Relaxed structures from a DFT study of RuCpEt(CO)2 adsorbed on diamond(100)-(2×1), with one H on each dimer atom

They can include metastable forms and reference structures, such as a clean host or a free molecule. Learned potentials proposed many of the starting structures, and made any amorphous part.

A slab (C137H42O2Ru), relaxed in r2SCAN+rVV10 with the first 64 atoms held:
182
Lattice="10.0616 0 0 0 10.0616 0 0 0 29" pbc="T T F"
H 0 0.053 5.001
H 2.515 0.054 5
H 5.031 0.055 5
H 7.546 0.054 5
H 0 2.539 5.028
H 2.516 2.54 5.028
H 5.031 2.541 5.029
H 7.546 2.54 5.028
H 0 5.085 5
H 2.516 5.085 5
H 5.031 5.085 5.001
H 7.546 5.085 5
H 0 7.57 5.028
H 2.517 7.57 5.029
H 5.031 7.57 5.028
H 7.545 7.57 5.029
C 0 0.473 6.012
C 2.515 0.473 6.011
C 5.031 0.474 6.012
C 7.546 0.473 6.011
C 0 2.096 6.029
C 2.515 2.097 6.029
C 5.031 2.097 6.03
C 7.546 2.097 6.029
C 0 5.504 6.012
C 2.515 5.504 6.012
C 5.031 5.504 6.012
C 7.546 5.504 6.012
C 0 7.127 6.03
C 2.516 7.127 6.03
C 5.031 7.127 6.029
C 7.546 7.127 6.03
C 1.258 0.11 6.818
C 3.773 0.11 6.818
C 6.288 0.11 6.818
C 8.804 0.11 6.818
C 1.258 2.446 6.843
C 3.773 2.446 6.844
C 6.289 2.446 6.844
C 8.804 2.446 6.843
C 1.258 5.141 6.818
C 3.773 5.141 6.819
C 6.288 5.141 6.819
C 8.804 5.141 6.818
C 1.258 7.477 6.843
C 3.774 7.477 6.843
C 6.288 7.477 6.843
C 8.804 7.477 6.843
C 1.258 3.808 7.638
C 3.773 3.808 7.638
C 6.289 3.808 7.638
C 8.804 3.808 7.638
C 1.258 8.839 7.638
C 3.773 8.839 7.638
C 6.288 8.839 7.638
C 8.804 8.839 7.638
C 1.258 1.258 7.823
C 3.773 1.258 7.823
C 6.288 1.258 7.823
C 8.804 1.258 7.823
C 1.258 6.289 7.823
C 3.773 6.289 7.824
C 6.288 6.289 7.824
C 8.804 6.289 7.823
C 0 3.809 8.563
C 2.515 3.809 8.564
C 5.031 3.808 8.564
C 7.546 3.809 8.563
C 0 8.839 8.563
C 2.515 8.839 8.563
C 5.031 8.839 8.563
C 7.546 8.839 8.563
C 0 1.261 8.675
C 2.515 1.261 8.675
C 5.031 1.261 8.675
C 7.546 1.261 8.675
C 0 6.292 8.675
C 2.515 6.292 8.675
C 5.031 6.292 8.675
C 7.546 6.292 8.675
C 0 2.556 9.456
C 2.515 2.556 9.457
C 5.031 2.555 9.457
C 7.546 2.555 9.457
C 0 7.587 9.457
C 2.515 7.586 9.457
C 5.031 7.586 9.457
C 7.546 7.586 9.456
C 0 0.008 9.568
C 2.515 0.009 9.568
C 5.031 0.009 9.568
C 7.546 0.008 9.568
C 0 5.039 9.569
C 2.515 5.039 9.569
C 5.031 5.039 9.569
C 7.546 5.039 9.569
C 1.257 2.558 10.308
C 3.773 2.558 10.309
C 6.289 2.558 10.308
C 8.804 2.558 10.308
C 1.258 7.59 10.308
C 3.773 7.589 10.307
C 6.289 7.59 10.308
C 8.803 7.589 10.308
C 1.258 0.009 10.493
C 3.773 0.009 10.493
C 6.289 0.009 10.493
C 8.804 0.009 10.493
C 1.258 5.04 10.495
C 3.773 5.04 10.495
C 6.288 5.04 10.495
C 8.804 5.04 10.494
C 1.258 1.37 11.289
C 3.773 1.37 11.289
C 6.289 1.37 11.289
C 8.804 1.371 11.289
C 1.257 3.706 11.313
C 3.773 3.707 11.314
C 6.289 3.706 11.313
C 8.804 3.707 11.313
C 1.258 6.403 11.29
C 3.773 6.403 11.29
C 6.289 6.403 11.29
C 8.803 6.402 11.289
C 1.258 8.739 11.313
C 3.774 8.738 11.31
C 6.289 8.738 11.312
C 8.803 8.738 11.312
C 0 1.72 12.102
C 2.515 1.72 12.102
C 5.031 1.719 12.103
C 7.546 1.72 12.103
C 0 3.343 12.119
C 2.514 3.342 12.119
C 5.032 3.342 12.119
C 7.546 3.343 12.12
C -0.001 6.754 12.102
C 2.516 6.755 12.102
C 5.031 6.756 12.102
C 7.546 6.754 12.103
C -0.001 8.377 12.119
C 2.517 8.378 12.118
C 5.031 8.378 12.119
C 7.546 8.377 12.12
H 0.001 1.28 13.105
H 2.514 1.279 13.105
H 5.031 1.277 13.105
H 7.546 1.279 13.105
H 2.51 3.755 13.132
H 5.037 3.757 13.132
H 7.546 3.763 13.131
H 10.06 3.761 13.132
H 2.515 6.319 13.107
H 5.035 6.321 13.108
H 7.546 6.314 13.106
H 10.058 6.316 13.106
H 2.522 8.8 13.127
H 5.031 8.797 13.127
H 7.544 8.795 13.132
H 10.059 8.796 13.129
H 3.799 4.997 14.644
H 1.365 7.671 14.684
H 1.155 5.122 15.061
H 0.536 9.978 15.172
H 2.292 9.93 15.309
C 3.308 4.993 15.605
C 1.312 8.029 15.713
O 4.949 8.764 15.677
C 1.366 9.544 15.744
C 1.911 5.04 15.827
H 0.368 7.676 16.138
C 4.119 8.074 16.082
Ru 2.836 6.924 16.756
H 1.296 9.939 16.76
C 3.957 4.913 16.88
H 5.02 4.852 17.047
C 1.679 5.016 17.229
H 0.717 5.025 17.716
C 2.954 4.929 17.875
C 2.579 8.037 18.207
H 3.119 4.887 18.94
O 2.428 8.697 19.139
